First-principles data

[AM05] orthorhombic LaMnCo (Imma) (remark: doubtful: it includes the strain energy of another functional's geometry): E_form = 0.1 eV per atom
[PET-OMAD-S (machine-learned potential)] orthorhombic AlBAs2 (Pmma) (remark: doubtful: it includes the strain energy of another functional's geometry): E_form = 0.4 eV per atom
[DFT-LDA] trigonal RuPdNiSi6 (P3m1): E_form = -0.4 eV per atom
[revPBE] MnCoNi6 (P4/mmm) (remark: doubtful: it includes the strain energy of another functional's geometry): E_form = -0.1 eV per atom
[PET-OMat-S (machine-learned potential)] TiNbC2 (P63mc): E_form = -0.2 eV per atom
[PET-OMat-S (machine-learned potential)] 15R-zinc sulfide: E_form = -0.8 eV per atom [experimental value: ZnS (phase not stated): formation enthalpy = -1.07 eV/atom (298 K)]
[vdW-DF] orthorhombic PZT 50/50 (Pmm2): E_form = -2.6 eV per atom
[MS2] tetragonal Re6InGeC2 (P4/mmm) (remark: doubtful: it includes the strain energy of another functional's geometry): E_form = 0.6 eV per atom
[revPBE] hexagonal IrNiSi (P63/mmc): E_form = -0.5 eV per atom
[DFT-LDA] orthorhombic RhCo2Ni (Pmm2) (remark: doubtful: it includes the strain energy of another functional's geometry): E_form = 0.1 eV per atom
[DFT-LDA] orthorhombic InGaAsP (Pmm2): E_form = -0.3 eV per atom
[DFT (PBE)] orthorhombic Hf2ZrGeO8 (Amm2) (remark: doubtful: it includes the strain energy of another functional's geometry): E_form = -2.9 eV per atom